Calculated properties

Q: What does HSE06+SOC give for n-type carriers in CaTiN$_{2}$ (space group Pmmn, orthorhombic)?
A: The Seebeck coefficient (1e+18 cm⁻³ doping, 300 K) is -478 uV/K, the Seebeck coefficient (1e+19 cm⁻³ doping, 300 K) is -280 uV/K and the Seebeck coefficient (1e+20 cm⁻³ doping, 300 K) is -91 uV/K.

Task: estimate the r2SCAN+SOC result for valence-band holes in BiInS$_{3}$ (space group Pnma, orthorhombic).
Answer: Seebeck coefficient (1e+18 cm⁻³ doping, 300 K) 660 uV/K, Seebeck coefficient (1e+19 cm⁻³ doping, 300 K) 463 uV/K, Seebeck coefficient (1e+20 cm⁻³ doping, 300 K) 275 uV/K and Seebeck coefficient (1e+21 cm⁻³ doping, 300 K) 122 uV/K

Q: What does r2SCAN+SOC give for valence-band holes in BaZr$_{2}$F$_{10}$ (space group C2/c, monoclinic) (remark: The holes are so heavy that they may hop rather than move in bands, which the calculation assumes)?
A: The Seebeck coefficient (1e+18 cm⁻³ doping, 300 K) is 778 uV/K, the Seebeck coefficient (1e+19 cm⁻³ doping, 300 K) is 580 uV/K, the Seebeck coefficient (1e+20 cm⁻³ doping, 300 K) is 381 uV/K and the Seebeck coefficient (1e+21 cm⁻³ doping, 300 K) is 180 uV/K.

Task: estimate the HSE06+SOC result for n-type carriers in BeGeAsP (space group I2$_{1}$2$_{1}$2$_{1}$, orthorhombic).
Answer: Seebeck coefficient (1e+18 cm⁻³ doping, 300 K) -435 uV/K, Seebeck coefficient (1e+19 cm⁻³ doping, 300 K) -246 uV/K, Seebeck coefficient (1e+20 cm⁻³ doping, 300 K) -98 uV/K and Seebeck coefficient (1e+21 cm⁻³ doping, 300 K) -36 uV/K